Calculated properties

crystal  symmetry  functional  remark  energy difference ΔE with respect to the zincblende phase [meV/atom]
SiGe  P-6m2  WC  doubtful: it includes the strain energy of another functional's geometry  7.80
SC16 gallium arsenide  -  DFT (r2SCAN)  -  165.7